Simulation summary

crystal, space group, case, method, remark, result, lab value
CdO, Fm-3m, -0.8% biaxial strain parallel to (001), HISS, -, min. optical phonon freq. at Γ (imag. as negative) 230.6 cm-1, -
TiPtAg, P4/nmm, -, HSE06 hybrid DFT, -, min. optical phonon freq. at Γ (imag. as negative) 75.94 cm-1, -
WSSe, P-3m1, -2.4% biaxial strain parallel to (0001), r2SCAN+rVV10, -, strain energy per atom 20.20 meV atom⁻¹; mean biaxial stress (tension positive) -7.188 GPa, -
Ba3Sb2, P-3m1, -, DD-RSH-CAM, -, calculated smallest valence-to-conduction band gap at the same k-point 1.201 eV, -
Zr3C, Immm, -, HISS, -, density of states N(E) averaged over approximately EF ± 0.2 eV 0.619 states/eV per atom; average band velocity magnitude at EF 3.865 10⁵ m/s, -
CdTe, P63/mmc, -, HSE06 hybrid DFT, -, calculated Eg 0.00 eV, "CdTe (zincblende, F-43m): band gap = 1.49 eV (298 K, direct)"
WSe3, Pbcm, -, r2SCAN meta-GGA, -, highest Γ-point phonon frequency of the simulation cell 349.7 cm-1, -
HgGa4P4Te, R3m, -1.2% biaxial strain parallel to (0001), r2SCAN meta-GGA, -, strain energy per atom 3.276 meV atom⁻¹; mean biaxial stress (tension positive) -1.920 GPa, -
Zr2Mo2C3Si, Imm2, -, GGA-PBEsol, -, mean atomic volume 12.8 Å³ per atom, -
Zr4CN, Cmmm, -, HSE06 hybrid DFT, -, calculated Eg 0.00 eV, -
Rh2ZnIn, P4/mmm, -2% biaxial strain parallel to (110), GGA-PBEsol, -, calculated Eg 0.00 eV, -
Pb6ZnS2Se5, R3m, -, r2SCAN+SOC, doubtful: it includes the strain energy of another functional's geometry, formation energy from the elements -0.45 eV per atom, -
Ca6AgAuAl4, I4/mmm, -, HSEsol, -, density of states N(E) averaged over approximately EF ± 0.4 eV 0.446 states/eV per atom, -
In4AlPSb4, R3m, -, GGA-PBEsol, -, formation energy from the elements -0.06 eV per atom, -
Hf2SiGe3N8, C2/m, -, r2SCAN meta-GGA, -, calculated Eg 0.55 eV, -
Ti2TeSe5, Pm, -, r2SCAN meta-GGA, -, density of states N(E) averaged over approximately EF ± 0.4 eV 0.178 states/eV per atom, -
Pr2Ag2ZnHgGa4, C222, -, GGA-PBEsol, -, mean atomic volume 19.9 Å³ per atom, -
TiGeSi, Imm2, -, DFT-LDA, -, mean atomic volume 14.4 Å³ per atom, -
Zr3Mo, Imma, -, vdW-DF3-opt1, -, density of states N(E) averaged over approximately EF ± 0.4 eV 1.282 states/eV per atom, -
HgCdSSe, P6_3mc, -, SCAN, doubtful: the gap is so narrow that the bands may be crossed or inverted, calculated Eg 0.07 eV, -
TlPbFCl2, P21/m, -, rev-vdW-DF2, -, hole eff. mass (directional harmonic avg.) 1.058 m_0, -
Sr2SnO4, P2_1/m, -, MACE-MPA-0 (machine-learned potential), -, mean atomic volume 18.5 Å³ per atom, -
Nb2AsP, Imm2, -, GGA-PBEsol, doubtful, resistivity ρ at 300 K 24.2 micro-ohm cm, -
SrIn5, F-43m, -, r2SCAN meta-GGA, -, mean atomic volume 28.5 Å³ per atom, -